Calculated properties

| crystal | space group | system | method | remark | result |
|---|---|---|---|---|---|
| trigonal Zr3TiC2Sn2 | P3m1, trigonal | Sn_Ti⁰ center, 32-atom host supercell, chemical potentials taken from the elemental phases | vdW-DF3-opt1 | doubtful: it includes the strain energy of another functional's geometry | formation energy E_f 3.92 eV |
| hexagonal Ni6Ge2Si (10-10) surface | P-62m, hexagonal | slab thickness = 22.2 Å | MACE-MPA-0 (machine-learned potential) | - | E_surf 1.76 J m⁻² |
| monoclinic In5S7 | C2/m, monoclinic | - | PET-MAD-S 1.6 (machine-learned potential) | - | bulk modulus B0 42 GPa |
| monoclinic CdClI | P21/m, monoclinic | 2D form, thickness of 3 layers | DFT (LDA) | - | valence band maximum below the vacuum level 6.57 eV |